Simulation summary

| crystal | symmetry | case | theory | remark | result |
|---|---|---|---|---|---|
| RhAl | Pm-3m | vacancy-mediated Co diffusion, on Al's site, paired with a vacancy of Al | RPBE on r2SCAN geometries | not checked against measurements; activation energies built on it missed their lab check | migration barrier in all three dimensions 2.23 eV; highest transition-state energy among the impurity hops, referenced to the ground-state impurity–vacancy complex 2.23 eV |
| (0001)-oriented hexagonal La2O3 with a hydroxylated surface carrying 10.0 OH sites per nm² | - | Zn atom (in C2H5Zn; bonded to C, and to 3 O of the surface) of the adsorbed product of the step O-H* + ZnEt2 → O-ZnEt* + C2H6, coverage 0.83 per nm² | r2SCAN on r2SCAN+rVV10 geometries | one of several forms of this termination; the surface is metastable, as it has a lower form; the product may have lower forms | Bader atomic charge q(Zn) in the electronic ground state 1.07 e |
| equilibrium [Ru(H2O)6]²⁺ + C10H12N2O8⁴⁻ ⇌ [Ru(C10H12N2O8)(H2O)]²⁻ + 5 H2O in aqueous solution | - | ligand, in any protonation state: ethylenediaminetetraacetate | ωB97M-V/SMD//B3LYP-D4 with 12 explicit outer waters | this method missed its lab check; the method's mean absolute error on like measurements is 2.5 log units; a structure keeps a stray imaginary mode | base-10 logarithm of the binding constant K at 25 °C 39.4; standard reaction free energy ΔG° at 25 °C -224.6 kJ/mol |
| zircon-type HfSiO4 | - | Ti incorporated on the Hf sublattice adjacent to Al incorporated on the Si sublattice (TiHf–AlSi), charge +1, spin 1, about C1 symmetry, nucleus: O with 1 Al at 1.80 Å and 2 Hf at 2.20 to 2.36 Å, with the most spin | HSE06 | - | p contribution to the site's PAW-sphere spin magnetisation 0.669 electrons |
| an uncharged 180° domain wall in an SnS-type monolayer of Sn2SeTe (Sn and Se above, Sn and Te below) | - | started on a row with an upper metal, two walls per 10 cells | r2SCAN+rVV10 | not checked against measurements; the wall may be at a saddle, and functionals differ widely | domain wall formation energy (< 0 when stripe domains are lower in energy) 43.84 meV/Å; wDW from the steepest inter-row gradient 9.1 Å; maximum polar displacement between domain walls normalized to the single-domain value 0.98 |
| the reaction BH2OC(CH3)(CHC(CH3)(O))* → acac* + BH2* on Rh(111) | - | acac: acetylacetonate | optB88-vdW//rev-vdW-DF2 | the same calculation in rev-vdW-DF2 missed its lab check; a lower, chelated state may have been missed | activation energy from the adsorbed reactant 0.51 eV |
| amorphous InGaZnO4 (cooled at 270 K/ps) | - | O atom (neighbours Ga at 1.89 Å (which has 4 O), Ga at 1.91 Å (4 O), Ga at 1.98 Å (4 O); 1.68 Å from the defect) at an O vacancy (charge +2; the missing O was bonded to 1 In and 2 Ga; nearest metals Ga at 1.6 Å, Ga at 2.1 Å, In at 2.3 Å, In at 3.3 Å and Zn at 3.6 Å) | LAK with a full core hole on r2SCAN geometries | such values missed their lab check; a learned potential made the glass; includes a lasting rearrangement of the glass | O K-edge absorption onset shift relative to the same atom without the defect 0.07 eV; O K-edge XANES centroid shift (same atom, with defect minus without) -0.43 eV |
| α-Al2O3 | R-3c | Al vacancy adjacent to Ca incorporated on the Al sublattice (VAl–CaAl), charge -3, spin 1/2, about C1 symmetry, nucleus: Ca with 6 O at 2.07 to 2.35 Å, part of the defect, 2.07 Å from the atom with the most spin | r2SCAN on HSE06 geometries | the isotropic part lacks core polarization | ⁴³Ca Fermi-contact hyperfine constant -15.9 MHz; anisotropic ⁴³Ca hyperfine constant b (A∥ = a + 2b) -4.16 MHz |
| amorphous mixed oxide of indium, gallium and zinc in the atomic proportions 3:2:1 | - | In atom (bonded to 6 O at 2.10 to 2.34 Å), defect-free, quenched sample 5 | r2SCAN with semicore states | such values missed their lab check, which had only other elements; a learned potential made the glass | ¹¹⁵In nuclear quadrupole coupling constant (C_Q) 219 MHz |
| gaseous IrCl2 | - | name: iridium dichloride | G0W0@ωB97X-D3(BJ)//ωB97X-D3(BJ) | not checked against measurements | ionisation energy of occupied level 1, counted from the highest, degenerate levels grouped 9.9 eV; ionisation energy of occupied level 2, counted from the highest, degenerate levels grouped 10.7 eV; ionisation energy of occupied level 3, counted from the highest, degenerate levels grouped 10.8 eV; ionisation energy of occupied level 4, counted from the highest, degenerate levels grouped 11.1 eV; ionisation energy of occupied level 5, counted from the highest, degenerate levels grouped 12.0 eV; ionisation energy of occupied level 6, counted from the highest, degenerate levels grouped 12.1 eV |
| β-Si3N4(0001) with 6.0 × 10^14 cm⁻² NH2 and 6.0 × 10^14 cm⁻² NH | - | etch step (*N)2(*NH)Si(NH2) + HI(g) → (*N)2(*NH)SiI + NH3(g) (HI replacing NH2), 1.50 nm² cell | r2SCAN+rVV10 | a proton is already shared or passed in the adsorbed state | ΔZPE_ads (before reaction) 0.19 eV |
| SiH3SiHSiH3 adsorbate on the Si termination of TiSi2(111) (C54 structure) with an existing fluorine adlayer of 15.4 atoms nm⁻² | - | 1.36 nm² cell | optB88-vdW//rev-vdW-DF2 | the same calculation in rev-vdW-DF2 missed its lab check on clean surfaces; the surface itself rearranges; the layer rearranges into a lower form than its reference; the layer has a lower arrangement that the search missed; may include a further rebuilding of the surface | formation energy with SiH4(g) and H2(g) as reference states 0.17 eV; change in E_ads with respect to the pristine surface (positive = less strongly bound) 0.87 eV |
| NH2NH adsorbed on Ir(211) precovered with 12.8 F per nm² | - | 1.09 nm² cell | optB88-vdW//rev-vdW-DF2 | the same calculation in rev-vdW-DF2 missed its lab check on clean surfaces | formation energy with NH3(g) and H2(g) as reference states -0.48 eV; change in E_ads with respect to the pristine surface (positive = less strongly bound) -0.58 eV |
| N on O's site near the interface of amorphous Al2O3 on amorphous InGaZnO4 | - | 1.4 Å into the amorphous Al2O3 from interface 2, at a site bonded to 3 Al | r2SCAN | one site in one model; shallow levels aren't counted; a charge that is stable in HSE06 wasn't tried in r2SCAN | preferred charge state for a Fermi level at the valence band top of amorphous InGaZnO4 0.00 e; thermodynamically stable charge state for EF at the a-InGaZnO4 CBM -1 e |
| aqueous Sn-O scission with H2O2 as the etching species (no O-O cleavage, Sn(OH)F2-OSn(OH)3 cluster for SnO2) | - | 3 further explicit waters, etchant at 1 mol/L, a path on which the metal first binds the new group | PBE0-D3(BJ)/SMD//B3LYP-D4 | this method missed its lab check; rough, as its top isn't a saddle; the metal has fewer neighbors than in many solids, so may react far more easily than its film; the metal may hold too few waters; ωB97M-V's barriers on metals are below measured ones; forms with a further bridge, which can be much lower, were left out | ΔG‡(25 °C, largest rise from reactants or any earlier minimum, incl. off-path) 55.5 kJ/mol; log10(k_Eyring/s⁻¹) per bond at 25 °C with 1 mol/L etchant 3.1 |
| WF6 on α-quartz SiO2(0001) with a surface F density of 9.7 nm⁻² | - | coverage 0.70 per nm², intact | r2SCAN+rVV10 | - | shortest nonbonded W···F distance between adsorbate W and surface F 3.49 Å; largest change in W-F bond length on adsorption 0.005 Å |